Simulation summary

the aqueous cleavage of the Ti-O bond of TiF3-OSi(OH)3 (a cluster model of a silicate of Ti) by H2O2 (keeping its O-O bond), 3 further explicit waters, etchant at 1 mol/L, a path on which the metal first binds the new group
functional: ωB97M-V/C-PCM//B3LYP-D4
remark: this method missed its lab check; includes the metal's uptake of water; the metal may hold too few waters; forms with a further bridge, which can be much lower, were left out
Gibbs energy of the fifth transition state relative to the separated reactants (Ti-O breaks, 25 °C): -8.5 kJ/mol
Gibbs energy of the product complex relative to the separated reactants (25 °C): -44.5 kJ/mol